Calculated properties

We ran HSE06 ΔSCF on r²SCAN geometries on S on N's site in β-Si3N4 (P63/m) (charge -3, on the N site with 3 Si at 1.73 to 1.74 Å, atom: N with 3 Si at 1.70 to 1.98 Å, 2.9 Å from the defect) (remark: such values missed their lab check) and found that its ΔE<sub>B</sub>(N 1s) relative to the same site in the perfect lattice is -2.54 eV and its N 1s core-level binding energy shift relative to the average over N sites in the perfect crystal is -2.44 eV. We ran HSE06 ΔSCF on r²SCAN+rVV10 geometries on an O atom (bonded to C and Al, and to Si of the surface) of intact adsorbed AlMe2(OiPr) on am-SiO<sub>2</sub> with a surface concentration of 4.1 Si-CH<sub>3</sub> moieties per nm² (adsorption density 0.69 nm⁻²) (remark: its lab check passed, but had no case like this; one small patch, and a learned potential made the glass) and found that its O 1s core ionization energy (relative to the vacuum level of the surface with no adsorbate, calibrated using one experimental peak) is 537.93 eV and its ΔBE(O 1s) vs. the substrate peak is 0.65 eV.